Computed values

transition-state theory on r2SCAN+rVV10 gives the reaction O-AlMe2* + H2O → O-AlMe(OH)* + CH4 (co-reactant's ligand exchange; following O-H* + AlMe3 → O-AlMe2* + CH4; the grafted Al is bonded to one O and one OH of the surface) on amorphous HfO2 with 6.7 OH per nm² (1.19 nm² cell) (remark: this method missed its lab check on barriers; a higher saddle may lie on the way; one patch of a glass that a learned potential made; the barrier may be largely the molecule's release from another site) a common logarithm of the barrier-crossing frequency per free site, in s⁻¹, from the gas at 1 Torr and 100 °C of -0.8, a common logarithm of the barrier-crossing frequency per free site, in s⁻¹, from the gas at 1 Torr and 200 °C of -0.3, a common logarithm of the barrier-crossing frequency per free site, in s⁻¹, from the gas at 1 Torr and 300 °C of 0.0, a common logarithm of the barrier-crossing frequency per free site, in s⁻¹, from the gas at 1 Torr and 400 °C of 0.3, a log10[k(100 °C)/s⁻¹], starting from the adsorbed state of 0.5 and a log10[k(200 °C)/s⁻¹], starting from the adsorbed state of 3.2.